First-principles data

We ran PBEsol on Sr4Sb2O (I4mm, tetragonal) ([001] axis strained uniaxially by -1%) and found that its lowest optical phonon at the zone centre (negative if imaginary) is 41.83 cm⁻¹.
We ran r2SCAN on V5Al (Cmmm, orthorhombic) and found that its lowest optical phonon at the zone centre (negative if imaginary) is 151.0 cm⁻¹.
When CdP2 (Pna21, orthorhombic) (+2.4% biaxial strain parallel to (001)) is calculated with PBEsol, the lowest optical phonon at the zone centre (negative if imaginary) is 55.85 cm⁻¹.
We ran PET-MAD-S 1.6 (machine-learned potential) on hexagonal WC (P-6m2) (+1.5% biaxial strain in the (11-20) plane) and found that its lowest optical phonon at the zone centre (negative if imaginary) is 546.5 cm⁻¹.
When TiWCoCu (Pmmm, orthorhombic) ([001] axis strained uniaxially by +2%) is calculated with HISS, the lowest optical phonon at the zone centre (negative if imaginary) is 118.8 cm⁻¹.
We ran PBEsol on CdHg2Zn2S5 (I-4m2, tetragonal) (keeping the CdHg2Zn2Se5 lattice) and found that its lowest optical phonon at the zone centre (negative if imaginary) is 25.33 cm⁻¹.
When WPtAg (P4/nmm, tetragonal) (-2.4% biaxial strain parallel to (001)) is calculated with r2SCAN, the lowest optical phonon at the zone centre (negative if imaginary) is 43.73 cm⁻¹.
We ran PET-OMat-S (machine-learned potential) on SrRuIrSe6 (P312) and found that its lowest optical phonon at the zone centre (negative if imaginary) is -25.52 cm⁻¹.
When Ta4Mo (R-3m, rhombohedral) (+2.25% [11-20] uniaxial strain, lateral dimensions fixed) is calculated with r2SCAN, the lowest optical phonon at the zone centre (negative if imaginary) is 116.8 cm⁻¹.
When Ta2Al (P63/mmc) is calculated with PET-MAD-S 1.6 (machine-learned potential), the lowest optical phonon at the zone centre (negative if imaginary) is 70.08 cm⁻¹.
We ran PET-OMat-S (machine-learned potential) on Ti4TaCo3 (P4/mmm, tetragonal) and found that its lowest optical phonon at the zone centre (negative if imaginary) is 66.25 cm⁻¹.
When Fe8Co2AlSn (I4/mmm, tetragonal) is calculated with r2SCAN, the lowest optical phonon at the zone centre (negative if imaginary) is 90.64 cm⁻¹.
We ran PET-OMat-S (machine-learned potential) on CoPt (R-3m) (on the lattice of RhPt) and found that its lowest optical phonon at the zone centre (negative if imaginary) is 41.76 cm⁻¹.
When Cd3S2Se (P63mc, hexagonal) is calculated with r2SCAN, the lowest optical phonon at the zone centre (negative if imaginary) is 22.80 cm⁻¹, the mean lattice thermal conductivity at 300 K is 8.130 W/(m K), the lattice thermal conductivity along the c axis at 300 K is 6.638 W/(m K) and the mean lattice thermal conductivity at 300 K with a single isotope of each element is 8.371 W/(m K).
We ran r2SCAN on Ag2GeTe2S (Cmc21, orthorhombic) and found that its lowest optical phonon at the zone centre (negative if imaginary) is 22.76 cm⁻¹.
When AgCuCdSiSe4 (I-4, tetragonal) (keeping the AgCuZnSiSe4 lattice) is calculated with r2SCAN, the lowest optical phonon at the zone centre (negative if imaginary) is 24.59 cm⁻¹.
We ran PET-OMat-S (machine-learned potential) on La5YAu4Hg2 (I4mm, tetragonal) and found that its lowest optical phonon at the zone centre (negative if imaginary) is 20.66 cm⁻¹.
When HfAu2 (I4/mmm, tetragonal) is calculated with r2SCAN, the lowest optical phonon at the zone centre (negative if imaginary) is 94.04 cm⁻¹.
When zircon-type ZrSiO4 is calculated with r2SCAN, the lowest optical phonon at the zone centre (negative if imaginary) is 139.2 cm⁻¹, the mean lattice thermal conductivity at 300 K is 22.19 W/(m K), the lattice thermal conductivity across the c axis at 300 K is 21.11 W/(m K), the lattice thermal conductivity along the c axis at 300 K is 24.34 W/(m K) and the mean lattice thermal conductivity at 300 K with a single isotope of each element is 22.63 W/(m K). In experiments on ZrSiO4 (I41/amd), the thermal conductivity is 5.02 W/(m K) (zircon, ceramic, 298 K), the thermal conductivity is 0.0401 W/(cm K) (zircon, single crystal, in the basal plane, 318.7 K, natural crystal with some impurity) and the thermal conductivity is 4.05 W/(m K) (zircon, single crystal, along c, 311 K, natural mineral, high vacuum apparatus).
When CdHgZn3S5 (R3m, rhombohedral) is calculated with Stillinger-Weber (force field), the lowest optical phonon at the zone centre (negative if imaginary) is 39.01 cm⁻¹.
When CoPdCu2N (P4/mmm, tetragonal) is calculated with r2SCAN, the lowest optical phonon at the zone centre (negative if imaginary) is 121.0 cm⁻¹.
When ZrCu2Sn (P63/mmc, hexagonal) is calculated with MACE-MPA-0 (machine-learned potential), the lowest optical phonon at the zone centre (negative if imaginary) is 85.28 cm⁻¹.
When CaTl2SiSe4 (I-42m, tetragonal) is calculated with PBEsol, the lowest optical phonon at the zone centre (negative if imaginary) is 26.00 cm⁻¹.
When MgYAuGa (F-43m, cubic) ([110] axis strained uniaxially by +2%) is calculated with r2SCAN, the lowest optical phonon at the zone centre (negative if imaginary) is 78.39 cm⁻¹.
We ran PET-MAD-S 1.6 (machine-learned potential) on Ta2Al3Pb (Fmmm, orthorhombic) and found that its lowest optical phonon at the zone centre (negative if imaginary) is -36.51 cm⁻¹.
When ordered Ge0.5Si1.5C3 (Cm, monoclinic) (under 15 GPa pressure) is calculated with PBEsol, the lowest optical phonon at the zone centre (negative if imaginary) is 149.1 cm⁻¹.
When Pt6CdAg3 (Pm) (+2.25% biaxial strain in the (010) plane) is calculated with PET-OMAD-S (machine-learned potential), the lowest optical phonon at the zone centre (negative if imaginary) is 29.34 cm⁻¹.
We ran PBEsol on IrSbP (P21/c, monoclinic) (-3% biaxial strain parallel to (001)) and found that its lowest optical phonon at the zone centre (negative if imaginary) is 99.44 cm⁻¹.
We ran MACE-MPA-0 (machine-learned potential) on Zr3Ti3Ge2Sb (P-62m) and found that its lowest optical phonon at the zone centre (negative if imaginary) is 105.2 cm⁻¹.
We ran AM05 on Cs2GeClBr5 (I4mm) and found that its lowest optical phonon at the zone centre (negative if imaginary) is 38.26 cm⁻¹.
We ran PET-OMat-S (machine-learned potential) on ZnSiAs2 (R3m, rhombohedral) (under 3 GPa pressure) and found that its lowest optical phonon at the zone centre (negative if imaginary) is 53.10 cm⁻¹.
When MgWPd6 (P4/mmm, tetragonal) is calculated with PET-OMAD-S (machine-learned potential), the lowest optical phonon at the zone centre (negative if imaginary) is 109.7 cm⁻¹.